Calculated properties

[PBE0-D4//rev-vdW-DF2] solid Zr(C6H10NO)2(NEt2)2 (C6H10NO has SMILES CN=C(C)C=C(C)[O-]), molecular crystal, sp. gr. C2/c, Z(primitive) = 2 (remark: the same calculation in rev-vdW-DF2 missed its lab check on differences between like compounds): enthalpy of sublimation at 298 K = 107.9 kJ mol⁻¹
[r2SCAN-D4//rev-vdW-DF2] solid In(tBu)3, molecular crystal, sp. gr. P21/c, Z(primitive) = 4 (remark: the same calculation in rev-vdW-DF2 missed its lab check on differences between like compounds): enthalpy of sublimation at 298 K = 82.2 kJ mol⁻¹
[PBE0-D4//rev-vdW-DF2] solid Ir(cod)(C5H5), molecular crystal, space group P21/c, 4 formula units per primitive cell, hypothetical packing copied from the Co analogue (remark: the same calculation in rev-vdW-DF2 missed its lab check on differences between like compounds): enthalpy of sublimation at 298 K = 91.6 kJ mol⁻¹